crystal, symmetry, case, theory, remark, result
ordered InP0.5Sb0.5, R3m, +2.4% uniaxial strain along [1-100], SevenNet-l3i5 (machine-learned potential), -, ΔE vs. the undeformed cell 2.837 meV atom⁻¹; σ_uniaxial (tensile > 0) 1.206 GPa
CaMg2As2, P-3m1, +1.6% biaxial strain in the (0001) plane, DFT (PBEsol), -, ΔE vs. the undeformed cell 4.370 meV atom⁻¹; average of the two in-plane principal stresses (tension taken as positive) 1.888 GPa
MgAl2SnO6, P-3m1, "-3% biaxial strain in the (0001) plane, other dimensions held", MACE-MPA-0+D3(BJ) (machine-learned potential), -, ΔE vs. the undeformed cell 28.78 meV atom⁻¹; average of the two in-plane principal stresses (tension taken as positive) -15.07 GPa
cubic double perovskite Ba2BiTaO6, -, +0.8% biaxial strain in the (001) plane, PET-OMAD-S (machine-learned potential), -, ΔE vs. the undeformed cell 1.827 meV atom⁻¹; average of the two in-plane principal stresses (tension taken as positive) 2.280 GPa
molybdenum ditelluride, -, "free-standing 2D crystal, +6% uniaxial strain along a shortest lattice vector", DFT (PBE), -, ΔE vs. the undeformed cell 25.91 meV atom⁻¹; 2D uniaxial stress σ (positive in tension) 3.624 N/m
ordered Zr0.5Ti0.5O2, Cm, +3% biaxial strain in the (001) plane, rigid-ion Morse (force field), doubtful, ΔE vs. the undeformed cell 23.39 meV atom⁻¹; average of the two in-plane principal stresses (tension taken as positive) 8.428 GPa
W3MoSe8, Pmm2, "+3% uniaxial strain along [010], other dimensions held", PET-OMat-S+D3(BJ) (machine-learned potential), -, ΔE vs. the undeformed cell 2.811 meV atom⁻¹; σ_uniaxial (tensile > 0) 1.381 GPa
Ag3CuIn2Sn2, Pm, +1.6% biaxial strain in the (100) plane, DFT (PBE), doubtful, ΔE vs. the undeformed cell 1.659 meV atom⁻¹
Cd2HgS3, Imm2, -0.75% biaxial strain in the (001) plane, DFT (PBEsol), -, ΔE vs. the undeformed cell 0.413 meV atom⁻¹; average of the two in-plane principal stresses (tension taken as positive) -0.355 GPa
NbO2, -, "sheet, -1.6% uniaxial strain along a shortest lattice vector", PET-OMAD-S (machine-learned potential), -, ΔE vs. the undeformed cell 2.637 meV atom⁻¹; 2D uniaxial stress σ (positive in tension) -2.097 N/m
wurtzite beryllium telluride, -, "+1.5% biaxial strain in the (0001) plane, other dimensions held", PET-MAD-S 1.6 (machine-learned potential), -, ΔE vs. the undeformed cell 4.310 meV atom⁻¹; average of the two in-plane principal stresses (tension taken as positive) 1.960 GPa
tantalum pentoxide, Cmmm, +2.25% biaxial strain in the (001) plane, revPBE, -, ΔE vs. the undeformed cell 22.36 meV atom⁻¹; average of the two in-plane principal stresses (tension taken as positive) 10.52 GPa
tungsten disulfide, -, "free-standing 2D crystal, +1.5% biaxial strain in its plane", DFT-LDA, -, ΔE vs. the undeformed cell 6.894 meV atom⁻¹; mean in-plane stress (σ_xx + σ_yy)/2 (negative in compression) 2.721 N/m
TiNbRu4IrAl3, Amm2, "-2.25% biaxial strain in the (100) plane, other dimensions held", DFT (r2SCAN), -, ΔE vs. the undeformed cell 26.98 meV atom⁻¹; average of the two in-plane principal stresses (tension taken as positive) -13.76 GPa
double perovskite Cs2NaBiI6, -, -1.5% biaxial strain in the (111) plane, PET-MAD-S 1.6 (machine-learned potential), -, ΔE vs. the undeformed cell 1.420 meV atom⁻¹; average of the two in-plane principal stresses (tension taken as positive) -0.343 GPa
AgAl, P-6m2, "+2.4% biaxial strain in the (0001) plane, other dimensions held", EAM (force field), doubtful: it relaxed to a cell whose proportions differ from the given one's by over 8%, ΔE vs. the undeformed cell 13.65 meV atom⁻¹; average of the two in-plane principal stresses (tension taken as positive) 4.780 GPa
HfSn2S4Se2, -, "free-standing 2D crystal, -1.2% biaxial strain in its plane", DFT (PBE), -, ΔE vs. the undeformed cell 3.128 meV atom⁻¹; mean in-plane stress (σ_xx + σ_yy)/2 (negative in compression) -1.011 N/m
AuCuSn2, P-3m1, "+3.6% uniaxial strain along [0001], other dimensions held", PET-OMat-S (machine-learned potential), -, ΔE vs. the undeformed cell 10.43 meV atom⁻¹; σ_uniaxial (tensile > 0) 4.025 GPa
MgCd5S3Te3, Pm, +1.2% biaxial strain in the (001) plane, DFT (PBE), -, ΔE vs. the undeformed cell 1.852 meV atom⁻¹; average of the two in-plane principal stresses (tension taken as positive) 0.906 GPa
Sc2O3, R3m, +0.5% uniaxial strain along [1-100], PET-OMat-S+D3(BJ) (machine-learned potential), -, ΔE vs. the undeformed cell 0.136 meV atom⁻¹; σ_uniaxial (tensile > 0) 0.702 GPa
SnGePCl, -, "free-standing 2D crystal, +2.25% biaxial strain in its plane", rev-vdW-DF2, -, ΔE vs. the undeformed cell 4.532 meV atom⁻¹; mean in-plane stress (σ_xx + σ_yy)/2 (negative in compression) 1.248 N/m
MoReS2Te2, Imm2, -1% biaxial strain in the (010) plane, PET-MAD-S 1.6 (machine-learned potential), -, ΔE vs. the undeformed cell 1.613 meV atom⁻¹; average of the two in-plane principal stresses (tension taken as positive) -1.211 GPa
WSSe, -, "sheet, +2% biaxial strain in its plane", DFT (PBEsol), -, ΔE vs. the undeformed cell 12.10 meV atom⁻¹; mean in-plane stress (σ_xx + σ_yy)/2 (negative in compression) 3.126 N/m
ordered AlP0.5As0.5, R3m, -1.5% uniaxial strain along [1-100], DFT (PBEsol), -, ΔE vs. the undeformed cell 1.763 meV atom⁻¹; σ_uniaxial (tensile > 0) -1.698 GPa